Calculated properties

TiVWFe$_7$Co$_2$ (Cm, #8) by PET-OMat-S (machine-learned potential) => transverse acoustic velocity v$_T$ in polycrystalline form 2.344 km s⁻¹, Θ$_D$ (elastic) 346.2 K
ordered Hf$_2$Ni$_2$AlSb$_{0.5}$As$_{0.5}$ (I-4, #82) by PET-OMat-S (machine-learned potential) => transverse acoustic velocity v$_T$ in polycrystalline form 2.938 km s⁻¹, Θ$_D$ (elastic) 374.4 K
ZnAlGaSeTe3 (P1) by PET-OMat-S (machine-learned potential) => transverse acoustic velocity v$_T$ in polycrystalline form 1.996 km s⁻¹, Θ$_D$ (elastic) 211.9 K
ordered Zr$_{0.5}$Ti$_{0.5}$AsTe$_{0.25}$Se$_{0.75}$ (C2, #5) by PET-OMAD-S (machine-learned potential) => transverse acoustic velocity v$_T$ in polycrystalline form 2.985 km s⁻¹, Θ$_D$ (elastic) 366.4 K
ordered CdSi$_{0.5}$Ge$_{0.5}$P$_{1.5}$As$_{0.5}$ (P1, #1) by r²SCAN => transverse acoustic velocity v$_T$ in polycrystalline form 2.913 km s⁻¹, Θ$_D$ (elastic) 342.2 K
Sc$_2$Fe$_3$RuC$_2$P$_2$ (Cm, #8) by PET-OMat-S (machine-learned potential) => transverse acoustic velocity v$_T$ in polycrystalline form 3.773 km s⁻¹, Θ$_D$ (elastic) 544.7 K
KYSiSe$_3$S (P2$_1$, #4) by MACE-MPA-0 (machine-learned potential) => transverse acoustic velocity v$_T$ in polycrystalline form 1.810 km s⁻¹, Θ$_D$ (elastic) 196.8 K
Mg$_2$CdAg$_3$Cu$_2$ (C222, #21) by SevenNet-l3i5 (machine-learned potential) => transverse acoustic velocity v$_T$ in polycrystalline form 1.589 km s⁻¹, Θ$_D$ (elastic) 208.3 K
Hf$_2$WAl$_2$Ga (C2/m, #12) by MACE-MPA-0 (machine-learned potential) => transverse acoustic velocity v$_T$ in polycrystalline form 2.752 km s⁻¹, Θ$_D$ (elastic) 353.9 K
ordered TaPtSi$_{0.25}$Ge$_{0.75}$ (Cm, #8) by r²SCAN => transverse acoustic velocity v$_T$ in polycrystalline form 2.289 km s⁻¹, Θ$_D$ (elastic) 303.1 K
NbV4Ru (Amm2) by PET-OMAD-S (machine-learned potential) => transverse acoustic velocity v$_T$ in polycrystalline form 2.688 km s⁻¹, Θ$_D$ (elastic) 376.8 K
Co$_2$Ni$_2$CuRu$_2$ (Pm, #6) by SevenNet-0 (machine-learned potential) => transverse acoustic velocity v$_T$ in polycrystalline form 2.234 km s⁻¹, Θ$_D$ (elastic) 329.4 K
K₂Cd₂STeSe (Cm, No. 8) by GGA-PBEsol => transverse acoustic velocity v$_T$ in polycrystalline form 1.410 km s⁻¹, Θ$_D$ (elastic) 149.9 K
ordered SrYCuSe$_{0.5}$S$_{0.5}$Te$_2$ (Amm2, #38) by PET-OMat-S+D3(BJ) (machine-learned potential) => transverse acoustic velocity v$_T$ in polycrystalline form 2.318 km s⁻¹, Θ$_D$ (elastic) 259.1 K
ScHfZrAl$_3$ (Imm2, #44) by PET-OMAD-S (machine-learned potential) => transverse acoustic velocity v$_T$ in polycrystalline form 2.968 km s⁻¹, Θ$_D$ (elastic) 370.7 K
BeCd$_4$SeS$_4$ (P1, #1) by PET-OMAD-S+D3(BJ) (machine-learned potential) => transverse acoustic velocity v$_T$ in polycrystalline form 2.075 km s⁻¹, Θ$_D$ (elastic) 248.0 K
GaAlSTeSe (P1) by r²SCAN => transverse acoustic velocity v$_T$ in polycrystalline form 2.223 km s⁻¹, Θ$_D$ (elastic) 245.0 K
Sc4HfTiO10 (Amm2) by SevenNet-l3i5+D3(BJ) (machine-learned potential) => transverse acoustic velocity v$_T$ in polycrystalline form 3.618 km s⁻¹, Θ$_D$ (elastic) 514.0 K
ordered Zn$_{0.2}$Cd$_{0.8}$Se$_{0.4}$S$_{0.6}$ (C2, #5) by Stillinger-Weber (force field) => transverse acoustic velocity v$_T$ in polycrystalline form 2.688 km s⁻¹, Θ$_D$ (elastic) 304.3 K
Li2MgZrSeS3 (Pm) by PET-MAD-S 1.6 (machine-learned potential) => transverse acoustic velocity v$_T$ in polycrystalline form 3.171 km s⁻¹, Θ$_D$ (elastic) 394.9 K
In$_3$Al$_2$Ga$_2$P$_2$As$_5$ (Cm, #8) by HSE => transverse acoustic velocity v$_T$ in polycrystalline form 2.900 km s⁻¹, Θ$_D$ (elastic) 330.8 K
Ca4Ir2PdPtN4 (Fmmm) by PET-OMat-S (machine-learned potential) => transverse acoustic velocity v$_T$ in polycrystalline form 2.572 km s⁻¹, Θ$_D$ (elastic) 332.3 K
Mg$_2$Zn$_4$Se$_4$STe (Cm, #8) by MACE-MPA-0 (machine-learned potential) => transverse acoustic velocity v$_T$ in polycrystalline form 2.192 km s⁻¹, Θ$_D$ (elastic) 248.8 K
Rh2CoAl3 (P4/mmm) by GGA-PBEsol => transverse acoustic velocity v$_T$ in polycrystalline form 3.885 km s⁻¹, Θ$_D$ (elastic) 553.6 K